DFT results

At the DFT-HSE06 level, FeCo2Pt5Ni2 in #10 shows a total magnetic moment per atom of 1.16 μB per atom.